Calculated properties

[DFT-r2SCAN] calcium palladium ruthenium germanide CaPdRuGe₂ (I-4m2), Pt on the Pd site, 1 out of 5: density of states N(E) averaged over approximately E_F ± 0.4 eV = 0.363 states/eV per atom